When the (110) surface of NiCuO4 [Imma] (7.9 Å film) is calculated with DFT (PBE), the magnetic moment is 0.11 μB per atom.